compound; system; method; remark; log10 of the uptake rate on W(110) over that on hydroxylated Si3N4 (150 °C); log10 of the uptake rate on W(110) over that on hydroxylated Si3N4 (250 °C); log10 of the uptake rate on W(110) over that on hydroxylated Si3N4 (350 °C)
bare W(110) vs. β-Si₃N₄(0001) (6.0 nm⁻² OH, 6.0 nm⁻² NH); "initial uptake of tetrakis(dimethylamido)hafnium after the inhibitor 3-hexyne (100 Pa; a full layer wherever it stays), precursor pressure of 10 Pa"; transition-state theory on r2SCAN+rVV10 (no better than guessing on published processes); "this method missed its lab check on sticking probabilities; first steps on ideal surfaces, not a film's selectivity; the slab has a lower form; this approach missed its lab check on selectivity; uptake on W(110) is rough"; -22.1; -19.9; -18.3